| formula | space group | theory | monolayer electron affinity [eV] | net moment μ_net of the free-standing layer [μB per formula unit] | single-layer thickness (outermost atoms, center to center) [Å] | monolayer strain on release from the crystal [%] | bulk layer spacing d [Å] | nearest atom-pair distance across the interlayer gap [Å] |
|---|---|---|---|---|---|---|---|---|
| CdNi2Cl6 | P-31m | r²SCAN+U+rVV10 | 4.51 | 4 | 2.74 | 0.0 | 5.82 | 3.56 |